First-principles data

* Cd2SrN2 [P-3m1, #164]: PBEsol elastic constant C44 61.05 GPa, Poisson's ratio (Hill average) 0.268, longitudinal speed of sound in a polycrystal 4.960 km/s, transverse speed of sound in a polycrystal 2.794 km/s, elastic Debye temperature 365.1 K
* Bi2MgSr2 [Cmc21, #36]: PBEsol formation energy -0.81 eV/atom
* In3MgFe [Pm-3m, #221]: PBEsol+DMFT (remark: not the ground state) largest lasting moment of a d shell in the paramagnet 0.834 μB, largest instantaneous moment of a d shell 1.883 μB, mass enhancement of the quasiparticles 1.597
* Ni2SnBi [P3m1]: SevenNet-l3i5 (machine-learned potential) formation energy -0.12 eV/atom
* C10H10Cl4N2Pt [C2/m, #12], P = 3 GPa: r2SCAN+D3(BJ) electron effective mass 2.17 m_e
* Fe3Ta2Nb [P4/mmm, #123]: PBEsol+SOC magnetic moment 0.45 μB/atom
* Sn2GeSi5 [P1, #1]: MS1 hole mass (harmonic mean over directions) 0.185 m_e
* Sc2CS [P-4m2, #115]: PET-OMat-S (machine-learned potential) formation energy -0.95 eV/atom
* C8H10N14O4 [P-1], -2% biaxial strain in the (001) plane: rVV10 hole mass (harmonic mean over directions) 1.787 m_e, energy relative to the unstrained cell 0.949 meV/atom, mean in-plane stress, positive in tension -0.846 GPa
* CI3F [Pnma, #62], P = 4.5 GPa: PBEsol+D3(BJ) (remark: doubtful) electron effective mass 1.27 m_e
* Hg2Pb4Se5Te [P-3m1, #164]: HSE06 elastic constant C11 70.73 GPa, elastic constant C12 50.88 GPa, elastic constant C13 40.63 GPa, elastic constant C33 78.06 GPa, elastic constant C44 6.73 GPa
* MnNi3Y2Ge4 [P-4m2, #115], -2.4% isotropic strain within the (001) plane: MACE-MPA-0 (machine-learned potential) energy relative to the unstrained cell 7.484 meV/atom, mean in-plane stress, positive in tension -3.084 GPa
* CoIn2TiO6 [R3], +1.5% biaxial strain in the (0001) plane: PET-OMat-S (machine-learned potential) volume 12.1 Å³/atom
* SnRhCuSe4 [Imma, #74]: PBE0 calculated band gap 1.56 eV
* BaGeF [R-3m, #166]: EV93 density of states within about 0.2 eV of the Fermi level 0.100 states/eV per atom
* Ni2Pt7Cu5W2 [I-42m, #121]: PET-OMat-S (machine-learned potential) formation energy -0.07 eV/atom
* GaTaZrC [P-6m2, #187]: PET-OMat-S (machine-learned potential) bulk modulus 149 GPa
* SnCs2O2 [P-1, #2], lattice parameters set to Cs2PbO2 values: r2SCAN mean distance to the nearest neighbour 2.417 Å, mean distance from the Sn site to its 3 nearest neighbours 2.085 Å
* Bi2InLa [P6/mmm, #191], lattice parameters set to LaGaBi2 values: r2SCAN calculated band gap 0.00 eV
* IrTi3N [Pm-3m, #221]: PET-OMat-S (machine-learned potential) formation energy -1.12 eV/atom
* AlCuF6 [P-3, #147]: SevenNet-l3i5 (machine-learned potential) shear modulus (Hill average) 41.10 GPa, Young's modulus (Hill average) 88.73 GPa, highest zone-centre vibration of the computed cell 651.9 cm⁻¹, energy relative to the R-3 order -40.88 meV/atom, Poisson's ratio (Hill average) 0.080, longitudinal speed of sound in a polycrystal 5.021 km/s
* Mn3Ni5 [Cmmm], +2% uniaxial strain along [010]: MEAM (force field) (remark: doubtful: it relaxed to a cell whose proportions differ from the given one's by over 8%) volume 11.6 Å³/atom
* NbTaY2O8 [Pnc2, #30], P = 12 GPa: PBEsol calculated smallest direct gap 3.199 eV
* Mg3Y3Hg3TlIn2 [Imm2], +0.75% shear strain between [010] and [001]: HSE06 density of states within about 0.4 eV of the Fermi level 0.260 states/eV per atom